Formula  System  Functional  Remark  Result
clean amorphous HfO₂  reacted acetylacetone (enol) (split into C5H7O2 (on Hf) and H (on O)), surface coverage 0.84 nm⁻²  r2SCAN on r2SCAN+rVV10 geometries  one small patch, and a learned potential made the glass; other products may be lower  change in the vacuum energy level from the adsorbate-free to the adsorbate-covered surface -1.22 eV
α-cristobalite SiO₂(101) surface with 4.9 single silanol groups per nm²  O atom (in C4H12NO3Si; bonded to 2 O; accepting an H bond from O) of the adsorbed product of the step O-SiH2(NEt2)* + O3 → O-SiH2(NEtCHMe-OOOH)* (earlier: SiH2(NEt2)2 binds at O-H and loses NEt2 as HNEt2), surface coverage 0.61 nm⁻²  PBEsol ΔSCF on r2SCAN+rVV10 geometries  not checked against measurements; the product may have lower forms; less sure, as electrons probably drifted into a level that the hole pulls down  O 1s core-level shift relative to O bonded to 2 O in gas-phase O₃ -6.60 eV